Cd–Pt pair (neutral atoms, isolated), lowest-lying state found, central collision (b = 0), energy in the centre-of-mass frame by scalar-relativistic r²SCAN (remark: not checked against measurements) -> distance of closest approach r_0 at E = 300 eV 0.995 Å, distance of closest approach r_0 at E = 1000 eV 0.748 Å, distance of closest approach r_0 at E = 3000 eV 0.551 Å
an isolated pair of neutral B and Mo atoms, lowest electronic state found, head-on collision, by centre-of-mass energy by scalar-relativistic Hartree-Fock (remark: not checked against measurements) -> distance of closest approach r_0 at E = 3 eV 1.538 Å, distance of closest approach r_0 at E = 10 eV 1.268 Å, distance of closest approach r_0 at E = 30 eV 1.039 Å, distance of closest approach r_0 at E = 100 eV 0.798 Å, distance of closest approach r_0 at E = 300 eV 0.582 Å, distance of closest approach r_0 at E = 1000 eV 0.3798 Å
an isolated pair of neutral H and Pd atoms, lowest electronic state found, head-on collision, by centre-of-mass energy by scalar-relativistic PBE0 (remark: not checked against measurements) -> distance of closest approach r_0 at E = 1 eV 1.086 Å, distance of closest approach r_0 at E = 3 eV 1.014 Å, distance of closest approach r_0 at E = 10 eV 0.872 Å, distance of closest approach r_0 at E = 30 eV 0.701 Å, distance of closest approach r_0 at E = 100 eV 0.508 Å, distance of closest approach r_0 at E = 300 eV 0.3446 Å
N–W pair (neutral atoms, isolated), lowest-lying state found, central collision (b = 0), energy in the centre-of-mass frame by scalar-relativistic CCSD(T) (remark: not checked against measurements; less sure, as one determinant describes the pair poorly) -> distance of closest approach r_0 at E = 300 eV 0.660 Å
an isolated pair of neutral Mn and Co atoms, lowest electronic state found, head-on collision, by centre-of-mass energy by scalar-relativistic r²SCAN (remark: not checked against measurements) -> distance of closest approach r_0 at E = 1000 eV 0.515 Å, distance of closest approach r_0 at E = 3000 eV 0.3597 Å
W–Hg pair (neutral atoms, isolated), lowest-lying state found, central collision (b = 0), energy in the centre-of-mass frame by scalar-relativistic LDA (remark: not checked against measurements) -> distance of closest approach r_0 at E = 300 eV 1.016 Å, distance of closest approach r_0 at E = 1000 eV 0.777 Å, distance of closest approach r_0 at E = 3000 eV 0.588 Å
Ge–In pair (neutral atoms, isolated), lowest-lying state found, central collision (b = 0), energy in the centre-of-mass frame by scalar-relativistic ωB97M-V (remark: not checked against measurements) -> distance of closest approach r_0 at E = 1000 eV 0.642 Å
Al–La pair (neutral atoms, isolated), lowest-lying state found, central collision (b = 0), energy in the centre-of-mass frame by scalar-relativistic Hartree-Fock (remark: not checked against measurements) -> distance of closest approach r_0 at E = 1000 eV 0.554 Å, distance of closest approach r_0 at E = 3000 eV 0.3722 Å
Fe–Rh pair (neutral atoms, isolated), lowest-lying state found, central collision (b = 0), energy in the centre-of-mass frame by scalar-relativistic MP2 (remark: not checked against measurements) -> distance of closest approach r_0 at E = 100 eV 1.008 Å, distance of closest approach r_0 at E = 300 eV 0.803 Å, distance of closest approach r_0 at E = 1000 eV 0.601 Å, distance of closest approach r_0 at E = 3000 eV 0.424 Å
an isolated pair of neutral V and Nb atoms, lowest electronic state found, head-on collision, by centre-of-mass energy by scalar-relativistic LDA (remark: not checked against measurements) -> distance of closest approach r_0 at E = 1000 eV 0.579 Å, distance of closest approach r_0 at E = 3000 eV 0.3998 Å
an isolated pair of neutral H and In atoms, lowest electronic state found, head-on collision, by centre-of-mass energy by scalar-relativistic Hartree-Fock (remark: not checked against measurements) -> distance of closest approach r_0 at E = 1 eV 1.297 Å, distance of closest approach r_0 at E = 3 eV 1.192 Å, distance of closest approach r_0 at E = 10 eV 0.995 Å, distance of closest approach r_0 at E = 30 eV 0.759 Å, distance of closest approach r_0 at E = 100 eV 0.523 Å, distance of closest approach r_0 at E = 300 eV 0.3529 Å
Be–Lu pair (neutral atoms, isolated), lowest-lying state found, central collision (b = 0), energy in the centre-of-mass frame by scalar-relativistic Hartree-Fock (remark: not checked against measurements) -> distance of closest approach r_0 at E = 1 eV 2.051 Å, distance of closest approach r_0 at E = 3 eV 1.789 Å, distance of closest approach r_0 at E = 10 eV 1.392 Å, distance of closest approach r_0 at E = 30 eV 1.079 Å, distance of closest approach r_0 at E = 100 eV 0.800 Å, distance of closest approach r_0 at E = 300 eV 0.574 Å
Ca–Sb pair (neutral atoms, isolated), lowest-lying state found, central collision (b = 0), energy in the centre-of-mass frame by scalar-relativistic r²SCAN (remark: not checked against measurements) -> distance of closest approach r_0 at E = 1000 eV 0.605 Å, distance of closest approach r_0 at E = 3000 eV 0.4126 Å
Ar–Mo pair (neutral atoms, isolated), lowest-lying state found, central collision (b = 0), energy in the centre-of-mass frame by scalar-relativistic ωB97M-V (remark: not checked against measurements) -> distance of closest approach r_0 at E = 1000 eV 0.557 Å, distance of closest approach r_0 at E = 3000 eV 0.3809 Å
Sn–Au pair (neutral atoms, isolated), lowest-lying state found, central collision (b = 0), energy in the centre-of-mass frame by scalar-relativistic ωB97M-V (remark: not checked against measurements) -> distance of closest approach r_0 at E = 1000 eV 0.763 Å, distance of closest approach r_0 at E = 3000 eV 0.561 Å
Sc–Re pair (neutral atoms, isolated), lowest-lying state found, central collision (b = 0), energy in the centre-of-mass frame by scalar-relativistic r²SCAN (remark: not checked against measurements; lacks spin-orbit coupling, which matters here) -> distance of closest approach r_0 at E = 1 eV 1.665 Å, distance of closest approach r_0 at E = 3 eV 1.593 Å, distance of closest approach r_0 at E = 10 eV 1.457 Å, distance of closest approach r_0 at E = 30 eV 1.280 Å, distance of closest approach r_0 at E = 100 eV 1.052 Å